Mo(110) on a SrHfO₃(001) substrate was studied in r2SCAN+rVV10 (remark: this method failed a lab check: a work of adhesion's change between two substrates), where its interface separation energy equals 1.93 J m⁻², its W_ad (capped at 2γ_metal) equals 1.93 J m⁻² and its contact angle equals 115 deg. Cmcm ScGe2(010) on P4/mmm MnGa(110) was studied in r2SCAN+rVV10, where its work of separation per unit area equals 2.68 J m⁻², its smallest cross-interface atomic separation equals 2.64 Å and its work function difference (ScGe₂ minus MnGa) equals 0.652 eV. Within r²SCAN, the (010) Co₂Fe₈Ga surface (C2/m, no. 12) is found to have a surface energy of 2.43 J m⁻². Within r2SCAN+rVV10, a Cd(0001)/HfSe₂(0001) stack (remark: this method failed a lab check: work of separation) is found to have a work of separation per unit area of 0.510 J m⁻².